DFT results

We ran HSEsol on Sc3Zn7Ga2(1 0 0) (space group C2/m, no. 12) (4.2 Å film) (remark: doubtful: it includes the strain energy of another functional's geometry) and found that its surface energy per unit area is 1.21 J/m².
We ran r²SCAN on a neutral zirconium vacancy (site 2 of 2) in HfZr3V2N6 (space group P-1, no. 2) (24-atom cell, from the pure elements) and found that its energy of formation is 1.65 eV.